[r²SCAN] BaMg9Zn2 (I41/amd): volume = 24 A^3/atom
[r2SCAN+U] MoOF2 (I4/mcm): theoretical density = 4.21 g cm⁻³
[r²SCAN] RhAuZn (P63/mmc): width of the hyperbolic region = 0.00 eV, mean imaginary part of the interband dielectric function from 800 to 2500 nm = 34
[r²SCAN] In5GaSn (Imma): width of the hyperbolic region = 0.00 eV, mean imaginary part of the interband dielectric function from 800 to 2500 nm = 106
[r²SCAN] Li3Y3ZrSe8 (R-3m): calculated minimum vertical gap between the valence and conduction bands = 1.57 eV
[r²SCAN] BaPt2Ge2 (C2/c): mean net atomic charge of Ba from Bader analysis = 1.37 e, mean net atomic charge of Pt from Bader analysis = -1.03 e, mean net atomic charge of Ge from Bader analysis = 0.34 e
[r²SCAN] CaBeO2 (P3121): valence-band separation E_v1 − E_v2 = 0.12 eV
[r²SCAN] K2CuPt2O6 (C2/m): electron effective mass along the a axis = 21 m_e, b-axis electron effective mass = 29 m_e
[r2SCAN+U] LiMo6Cl13 (P-1): second-order elastic constant C45 = -5.1 GPa, second-order elastic constant C46 = -0.1 GPa, second-order elastic constant C56 = 0.5 GPa
[r²SCAN] Th2CoB10 (Pbam): mean net atomic charge of Th from Bader analysis = 2.05 e, mean net atomic charge of Co from Bader analysis = -0.03 e, mean net atomic charge of B from Bader analysis = -0.41 e
[r²SCAN] ordered Mg0.75Zn0.25Pd3 (P4/mmm): volume = 15 A^3/atom
[r²SCAN] Sc5Ti5Sn6 (Amm2): D(E_F) = 0.50 per eV per atom
[r²SCAN] NbAl12 (Im-3): Nb–Al nearest-neighbor distance = 2.75 angstrom
[r2SCAN+rVV10 shifted to the HSE06 gap] Cs2HfCl8 (C2/m): direct-transition absorption onset at α = 1 × 10⁴ cm⁻¹ = 4.32 eV, calculated offset of the absorption onset above the band gap = 0.18 eV, direct-transition absorption onset at α = 10 × 10⁴ cm⁻¹ = 4.38 eV, direct optical absorption coefficient α at λ = 589 nm = 0.00 per μm, ideal solar conversion efficiency of a 0.5 micron thick PV cell without phonon-assisted absorption = 0.0 %
[r²SCAN] La2Pd3Zn4Sn (P-4m2) (remark: metallic, and in good metals electrons carry most of the heat): Pugh's ratio B/G = 4.89, v_l = 3.83 km s⁻¹, S-wave velocity V_S = 1.53 km s⁻¹, Debye-averaged speed of sound = 1.74 km s⁻¹, characteristic Debye temperature Θ = 190 K, lower limit of lattice thermal conductivity = 0.52 W/mK
[r²SCAN] Ba2ZnO2F2 (I4/mmm): barium 5p occupation number per atom = 5.9, occupied Ba 5p band centre relative to the VBM = -12.69 eV, zinc 3d occupation number per atom = 9.9, occupied Zn 3d band centre relative to the VBM = -6.21 eV, oxygen 2p occupation number per atom = 5.3, occupied O 2p band centre relative to the VBM = -2.94 eV